First-principles data

| formula | symmetry | system | theory | result |
|---|---|---|---|---|
| Cu2CoAl4 | P4/mmm | - | r2SCAN | elastic tensor component C33 215.8 GPa; elastic tensor component C44 97.17 GPa; νH 0.265; longitudinal sound velocity vl (polycrystalline) 6.758 km/s; transverse acoustic velocity vT in polycrystalline form 3.823 km/s; Debye temperature (elastic) 530.6 K |
| Ti5Pt4Au | P4/mmm | - | PBEsol | elastic tensor component C33 332.6 GPa; elastic tensor component C44 113.6 GPa; νH 0.319; longitudinal sound velocity vl (polycrystalline) 4.894 km/s; transverse acoustic velocity vT in polycrystalline form 2.524 km/s; Debye temperature (elastic) 339.6 K |
| Mo2CrTiN4 | P-3m1 | - | HSE12s | elastic tensor component C33 814.5 GPa; elastic tensor component C44 224.6 GPa; νH 0.227; longitudinal sound velocity vl (polycrystalline) 9.152 km/s; transverse acoustic velocity vT in polycrystalline form 5.440 km/s; Debye temperature (elastic) 851.3 K |
| Ni2CuAl3 | P3m1 | - | PBEsol | elastic tensor component C33 290.6 GPa; elastic tensor component C44 60.09 GPa; νH 0.319; longitudinal sound velocity vl (polycrystalline) 6.057 km/s; transverse acoustic velocity vT in polycrystalline form 3.124 km/s; Debye temperature (elastic) 445.7 K |
| 1T-ZrSe2 | P-3m1 | at 0.5 GPa | optB88-vdW | elastic tensor component C33 47.27 GPa; elastic tensor component C44 12.25 GPa; νH 0.239 |
| Ti2NbGe2 | P4/mbm | - | PBEsol | elastic tensor component C33 224.2 GPa; elastic tensor component C44 110.1 GPa; νH 0.249; longitudinal sound velocity vl (polycrystalline) 6.399 km/s; transverse acoustic velocity vT in polycrystalline form 3.700 km/s; Debye temperature (elastic) 487.5 K |
| ScIr2Ga4 | R-3m | - | r2SCAN | elastic tensor component C33 246.2 GPa; elastic tensor component C44 36.77 GPa; νH 0.366; longitudinal sound velocity vl (polycrystalline) 4.543 km/s; transverse acoustic velocity vT in polycrystalline form 2.090 km/s; Debye temperature (elastic) 278.1 K |
| V3NbRu2 | P4/mmm | - | PBEsol | elastic tensor component C33 377.7 GPa; elastic tensor component C44 64.49 GPa; νH 0.363; longitudinal sound velocity vl (polycrystalline) 6.136 km/s; transverse acoustic velocity vT in polycrystalline form 2.849 km/s; Debye temperature (elastic) 398.4 K |
| ordered TiFeCoAl0.5Ga0.5 | P-4m2 | in the Ti2Fe2Ir2AlGa lattice | r2SCAN | elastic tensor component C33 275.5 GPa; elastic tensor component C44 110.2 GPa; νH 0.178; longitudinal sound velocity vl (polycrystalline) 6.473 km/s; transverse acoustic velocity vT in polycrystalline form 4.049 km/s; Debye temperature (elastic) 562.0 K |
| Rh4NiSi2 | R-3m | - | HSE06 | elastic tensor component C33 362.7 GPa; elastic tensor component C44 109.7 GPa; νH 0.323; longitudinal sound velocity vl (polycrystalline) 6.277 km/s; transverse acoustic velocity vT in polycrystalline form 3.211 km/s; Debye temperature (elastic) 454.5 K |
| Mg2Ga2O5 | P63/mmc | - | PBEsol | elastic tensor component C33 260.4 GPa; elastic tensor component C44 45.80 GPa; median of the optical transition energies 8.806 eV; νH 0.370; longitudinal sound velocity vl (polycrystalline) 7.002 km/s; transverse acoustic velocity vT in polycrystalline form 3.176 km/s |
| Co2Pt2Ni3Al7 | P4/mmm | - | PBEsol | elastic tensor component C33 214.4 GPa; elastic tensor component C44 117.8 GPa; νH 0.343; longitudinal sound velocity vl (polycrystalline) 5.730 km/s; transverse acoustic velocity vT in polycrystalline form 2.801 km/s; Debye temperature (elastic) 405.6 K |
| Sr2IrCoSi2 | P-4m2 | - | optB88-vdW | elastic tensor component C33 30.25 GPa; elastic tensor component C44 31.86 GPa; νH 0.187; longitudinal sound velocity vl (polycrystalline) 3.881 km/s; transverse acoustic velocity vT in polycrystalline form 2.409 km/s; Debye temperature (elastic) 279.5 K |
| TiMnS8 | P422 | - | LDA | elastic tensor component C33 187.3 GPa; elastic tensor component C44 30.00 GPa; νH 0.246; longitudinal sound velocity vl (polycrystalline) 6.452 km/s; transverse acoustic velocity vT in polycrystalline form 3.744 km/s; Debye temperature (elastic) 488.9 K |
| Ti2S | P63/mmc | - | GFN1-xTB (tight binding) | elastic tensor component C33 219.6 GPa; elastic tensor component C44 80.50 GPa; νH 0.284; longitudinal sound velocity vl (polycrystalline) 5.782 km/s; transverse acoustic velocity vT in polycrystalline form 3.176 km/s; Debye temperature (elastic) 412.0 K |
| TaTi5Pt2 | P-4m2 | in the TaTi5Fe2 lattice | r2SCAN | elastic tensor component C33 381.6 GPa; elastic tensor component C44 81.34 GPa; νH 0.329; longitudinal sound velocity vl (polycrystalline) 5.716 km/s; transverse acoustic velocity vT in polycrystalline form 2.886 km/s; Debye temperature (elastic) 391.4 K |